First-principles data

aqueous [AuI3]²⁻, trigonal planar, singlet; B3LYP-D4/C-PCM with 12 explicit outer waters (remark: a species often fell apart among outer waters); mean bond length from Au to I: 2.803 Å; number of hydrogen bonds donated to the outer waters: 0.00; number of hydrogen bonds accepted from the outer waters: 9
clean CoSi2(111) surface with Si–Co–Si trilayer termination, surface Si atom (bonded to 3 Co and 2 Si, and to C of the adsorbate; level with the adsorbate-free surface's top heavy atom) beside intact adsorbed hexafluoroacetylacetone (enol), coverage 0.91 per nm²; PBEsol ΔSCF on r2SCAN+rVV10 geometries (remark: its lab check passed, but had no case like this); core-level Si 2p3/2 binding energy (from the Fermi level, calibrated to one measured line): 99.48 eV; core-level Si 2p3/2 binding-energy shift (relative to the substrate's own line): -0.10 eV
Hf3P2 (Pnma), r2SCAN structure, axes b < c < a; HSE06; mean Fermi velocity: 4.21 ×10⁵ m/s
amorphous In-Ga-Zn oxide (In:Ga:Zn = 1:3:6), Zn atom (bonded to 3 O; to 4 O without the defect; 2.36 Å from the defect) at an O vacancy holding one H (charge -1; as H on metal; the missing O was bonded to 1 In, 1 Ga and 1 Zn; nearest metals Ga at 2.1 Å, Zn at 2.3 Å, Zn at 3.1 Å, In at 3.4 Å and Zn at 3.5 Å); HSE06 on r2SCAN geometries (remark: such values missed their lab check; a learned potential made the glass; it may ionize in a larger cell; metals trap two of the electrons, and in HSE06 such forms are almost never as stable as charge +1); quadrupole coupling C_Q of ⁶⁷Zn: 49.2 MHz